Simulation summary

According to DD-r2SCAN, Mo on In's site next to N on O's site in bixbyite In2O3 (Ia-3) (in its lowest form at each charge) (remark: not checked against measurements) has a trace of the relaxation volume tensor for q = +2, EF at the VBM of -1.5 Å³, a relaxation volume (charge state +2, electron reservoir at the CBM) of 9.9 Å³, a min. slope of formation energy vs. (001) biaxial tensile strain across orientational variants of the defect, q = +2, EF = VBM of -3 meV/%, a maximum dE_f/dε over defect orientations for biaxial tensile strain in the (001) plane, q = +2, EF at the VBM of 27 meV/%, a rate of change of the formation energy with uniaxial-stress tensile strain along [110], q = +2, Fermi energy at the valence band edge, lowest value over orientations of -28 meV/% and an upper limit over orientations of the formation energy vs. tensile strain slope, uniaxial stress along [110], charge +2, Fermi energy at the valence band edge of 26 meV/%.
According to hybrid DFT (HSE06), a substitutional scandium impurity at the aluminum site in rhombohedral lanthanum aluminate (in its lowest form at each charge) (remark: rough, as the host's stress is far from linear; not checked against measurements) has a trace of the relaxation volume tensor for q = +1, EF at the VBM of 13.4 Å³ and a relaxation volume (charge state +1, electron reservoir at the CBM) of 11.9 Å³.
At the DD-r2SCAN level, an oxygen–scandium defect pair (O(N)–Sc(Al)) in w-aluminum nitride (in its lowest form at each charge) (remark: not checked against measurements) shows a trace of the relaxation volume tensor for q = -1, EF at the VBM of 12.4 Å³, a relaxation volume (charge state -1, electron reservoir at the CBM) of 5.4 Å³, a linear strain dependence of the formation energy under in-plane biaxial tension on (001), defect charge -1, Fermi level pinned at the valence band edge of -309 meV/%, a rate of change of the formation energy with uniaxial-stress tensile strain along [100], q = -1, Fermi energy at the valence band edge, lowest value over orientations of -118 meV/% and an upper limit over orientations of the formation energy vs. tensile strain slope, uniaxial stress along [100], charge -1, Fermi energy at the valence band edge of -106 meV/%.
According to DD-r2SCAN, a tin–carbon defect pair (Sn(C)–C(i)) in cubic diamond (carbon) (in its lowest form at each charge) (remark: depends on the cell's size; the spin is unsure) has a relaxation volume of the defect with charge 0 of 26.9 Å³, a lower bound over defect orientations of the formation energy change per unit tensile biaxial strain in the (001) plane, defect charge 0 of -1606 meV/%, a maximum dE_f/dε over defect orientations for biaxial tensile strain in the (001) plane, charge state 0 of -1010 meV/%, a lowest slope of formation energy vs. tensile strain among defect orientations, uniaxial stress along [110], charge 0 of -869 meV/% and a dE_f/dε for uniaxial stress ∥ [110] (ε > 0 in tension, q = 0, max. over orientations) of -469 meV/%.